Calculated properties

We ran ωB97M-V//r2SCAN+rVV10 on the reaction O-H* + HfCl4 → O-HfCl3* + HCl at a full inhibitor layer of bis(dimethylamino)dimethylsilane (bound by SiMe2(NMe2)2 + H* → SiC4H12N* + C2H7N; 0.7 per nm²) on methyl-functionalized amorphous SiO2 (model of SiOCH) with 2.8 Si-CH3/nm² and 1.4 OH/nm² (1.45 nm² cell) (remark: not checked against measurements; one patch of a glass that a learned potential made; the slab may have a lower form) and found that its transition-state energy (relative to the separated reactants) is 0.21 eV, its activation barrier (from the adsorbed state) is 0.75 eV, its shift of the transition-state energy by the inhibitor (inhibited less uninhibited surface, each at its best site) is 0.43 eV, its reaction energy (from the separated reactants to the adsorbed products) is -0.17 eV and its reaction energy (from the separated reactants to the separated products) is 0.18 eV.